Compound	Case	Theory	Remark	Result
amorphous In-Ga-Zn-O (In:Ga:Zn = 1:4:1)	O atom (bonded to 1 In and 2 Ga; 2.69 Å from the defect) at an O vacancy holding two H (charge 0; as two H on metals; the missing O was bonded to 3 Ga; nearest metals Ga at 1.8 Å, Ga at 2.0 Å, Ga at 2.4 Å, Ga at 2.8 Å and Zn at 3.2 Å)	LAK on r2SCAN geometries	such values missed their lab check; a learned potential made the glass	¹⁷O QCC (C_Q) 5.56 MHz
reduced-density amorphous InGaZnO4 (ρ = 4.75 g cm⁻³)	O atom (bonded to 1 Ga and 2 Zn; 2.88 Å from the defect) at interstitial H (charge -1; as a hydroxyl; nearest metals Ga at 2.4 Å, Ga at 2.5 Å, Zn at 2.5 Å, Zn at 3.2 Å and In at 3.4 Å)	LAK on r2SCAN geometries	such values missed their lab check; a learned potential made the glass; metals trap two of the electrons, and in HSE06 such forms are almost never as stable as charge +1; includes a lasting rearrangement of the glass	¹⁷O QCC (C_Q) 4.77 MHz
amorphous In-Ga-Zn oxide (In:Ga:Zn = 1:1:2)	O atom (bonded to 1 In, 1 Ga and 1 Zn; 3.10 Å from the defect) at an O vacancy (charge +2; the missing O was bonded to 1 Ga and 2 Zn; nearest metals Zn at 1.9 Å, Zn at 2.1 Å, Ga at 2.6 Å, Ga at 3.1 Å and Zn at 3.2 Å)	r²SCAN	such values missed their lab check; a learned potential made the glass	¹⁷O QCC (C_Q) 4.48 MHz; quadrupolar asymmetry parameter ηQ 0.74
amorphous In-Ga-Zn-O (In:Ga:Zn = 2:1:1)	O atom (bonded to 1 In and 4 Zn; 3.73 Å from the defect) at an O vacancy (charge 0; the missing O was bonded to 2 In and 1 Ga; nearest metals Ga at 1.6 Å, In at 1.9 Å, In at 2.6 Å, Zn at 2.7 Å and Zn at 2.9 Å)	LAK on r2SCAN geometries	such values missed their lab check; a learned potential made the glass	¹⁷O QCC (C_Q) 1.31 MHz
amorphous In-Ga-Zn-O (In:Ga:Zn = 4:2:3)	O atom (bonded to 2 In and 2 Zn; 3.48 Å from the defect) at an O vacancy holding one H (charge +1; as H on metal; the missing O was bonded to 3 In; nearest metals In at 2.0 Å, In at 2.5 Å, Zn at 2.8 Å, In at 2.9 Å and In at 3.3 Å)	HSE06 on r2SCAN geometries	such values missed their lab check; a learned potential made the glass	¹⁷O QCC (C_Q) 2.24 MHz
amorphous In-Ga-Zn-O (In:Ga:Zn = 4:1:1)	O atom (bonded to 2 In, 1 Ga and 1 Zn; 2.98 Å from the defect) at interstitial H (charge -1; as H on metal; nearest metals Zn at 1.6 Å, In at 1.8 Å, In at 3.0 Å, Ga at 3.2 Å and In at 3.2 Å)	r²SCAN	such values missed their lab check; a learned potential made the glass; usually not the lowest form at this charge	¹⁷O QCC (C_Q) -2.18 MHz; quadrupolar asymmetry parameter ηQ 0.18
amorphous In-Zn mixed oxide with a molar In-to-Zn ratio of 1:1	O atom (bonded to 2 In and 2 Zn at 1.97 to 2.15 Å), defect-free, quenched sample 4	HSE06 on r2SCAN geometries	such values missed their lab check; a learned potential made the glass; the sign means little, as η is near 1	¹⁷O QCC (C_Q) 3.22 MHz
amorphous In-Ga mixed oxide with a molar In-to-Ga ratio of 1:1	O atom (bonded to 2 In and 2 Ga; 3.72 Å from the defect) at interstitial H (charge +1; as a hydroxyl; nearest metals Ga at 2.4 Å, In at 2.6 Å, Ga at 2.9 Å, In at 3.0 Å and In at 3.2 Å)	HSE06 on r2SCAN geometries	such values missed their lab check; a learned potential made the glass; the sign means little, as η is near 1	¹⁷O QCC (C_Q) 2.67 MHz
amorphous In-Ga-Zn oxide (In:Ga:Zn = 5:1:3)	O atom (bonded to 1 In and 3 Zn; to 1 In and 2 Zn without the defect; 3.98 Å from the defect) at interstitial H (charge +1; as a hydroxyl; nearest metals Zn at 2.3 Å, In at 2.6 Å, In at 2.7 Å, In at 2.8 Å and In at 2.9 Å)	r²SCAN	such values missed their lab check; a learned potential made the glass	¹⁷O QCC (C_Q) -1.28 MHz; quadrupolar asymmetry parameter ηQ 0.88
amorphous In-Ga mixed oxide with a molar In-to-Ga ratio of 1:5	O atom (bonded to 3 Ga at 1.83 to 1.98 Å), defect-free, quenched sample 1	r2SCAN with semicore states	such values missed their lab check; a learned potential made the glass	¹⁷O QCC (C_Q) 6.44 MHz
amorphous In-Ga-Zn-O (In:Ga:Zn = 3:1:2)	O atom (bonded to 3 In and 1 Zn; 3.34 Å from the defect) at an O vacancy holding one H (charge +1; as H on metal; the missing O was bonded to 4 In; nearest metals In at 2.1 Å, In at 2.3 Å, In at 2.3 Å, In at 2.5 Å and Ga at 3.5 Å)	LAK on r2SCAN geometries	such values missed their lab check; a learned potential made the glass	¹⁷O QCC (C_Q) -1.77 MHz
amorphous Ga-Zn mixed oxide with a molar Ga-to-Zn ratio of 1:2	O atom (bonded to 1 Ga and 2 Zn; 3.32 Å from the defect) at an O vacancy holding one H (charge -1; as H on metal; the missing O was bonded to 4 Zn; nearest metals Zn at 1.6 Å, Zn at 1.8 Å, Zn at 1.9 Å, Zn at 2.1 Å and Zn at 2.9 Å)	LAK on r2SCAN geometries	such values missed their lab check; a learned potential made the glass; it may ionize in a larger cell; metals trap two of the electrons, and in HSE06 such forms are almost never as stable as charge +1	¹⁷O QCC (C_Q) 5.14 MHz